Calculations on HfFe2Pd9 (No. 123) with r2SCAN meta-GGA yield a logarithmic volume derivative of the magnetic moment of 0.06 and a B of 187 GPa. With r2SCAN meta-GGA, we obtain for ScNiB2 (No. 62) an average atomic basin volume of scandium from Bader analysis of 9.7 Å^3, an average atomic basin volume of nickel from Bader analysis of 12.0 Å^3 and an average atomic basin volume of boron from Bader analysis of 9.8 Å^3. Calculations on CsRbTe5 (No. 8) with r2SCAN+rVV10 yield a shear modulus G of 8.8 GPa, a Young's modulus (Y) of 22.6 GPa, a Poisson's ratio ν of 0.28, a density ρ of 5.03 g/cm³, a B of 16.9 GPa and a universal anisotropy index A^U of 1.8. With r2SCAN meta-GGA, we obtain for Mg2MoIr5B2 (No. 127) a real part of the dielectric constant at a wavelength of 633 nm of 8.2 and a dielectric loss factor ε″ at 633 nm wavelength of 20.